compound  symmetry  theory  remark  E$_{form}$ [eV per atom]
Ga4PBiSb2  R3m  r²SCAN  -  -0.18
Na$_2$YAsO$_4$  P2/m  GGA-PBEsol  -  -2.02
BaCu$_3$O$_4$  Cmmm  optB86b-vdW  doubtful: it includes the strain energy of another functional's geometry  -1.27
NaC$_2$O$_2$  C2/m  GGA-PBEsol  -  -1.03
NaK$_2$AgO$_2$  I4/mmm  r²SCAN  -  -1.05
Rb$_3$YI$_6$  R$\bar{3}$  PET-MAD-S 1.6 (machine-learned potential)  -  -1.85
Y2Cl3I3  P-6  r²SCAN  doubtful: it relaxed to a cell whose proportions differ from the given one's by over 8%  -2.16
V$_3$Co$_2$Ir  C2/m  RPA@r2SCAN  -  -0.23
AgTaCu2  P-6m2  r2SCAN+SOC  -  0.21
CdY$_2$PbO$_6$  R3  GGA-PBEsol  -  -2.29
Zr$_2$Ag$_3$  I4/mmm  r2SCAN+D3(BJ)-ATM  -  0.00
W$_2$TiMoTe$_8$  P3m1  MS2  doubtful: it includes the strain energy of another functional's geometry  -0.29
Pb2SSe  P-4m2  r²SCAN  -  -0.44
BaMgLa2O5  Immm  GGA-PBEsol  -  -3.11
YCa$_2$SbO$_6$  R3  SevenNet-0 (machine-learned potential)  -  -2.72
MgLu$_2$HfO$_6$  R$\bar{3}$  HSE06  -  -3.38
CsAcTe$_2$  P6$_3$/mmc  r2SCAN+D4+SOC  -  -1.77
ScPS$_2$  Cm  HSE06  -  -1.27
SrPd$_2$SnP  I4mm  HSE06  -  -0.86
In$_2$Al$_2$As$_3$Sb  R3m  r²SCAN  -  -0.40
La$_2$Pt$_2$SbP  P3m1  PET-OMat-S (machine-learned potential)  -  -1.24
CdHg$_3$ZnSe$_5$  R3m  optB88-vdW  -  -0.42
Sr$_2$CaZn  P4mm  MS-B86bl  -  -0.05
wurtzite-derived Mg$_2$PN$_3$  -  LDA  -  -1.24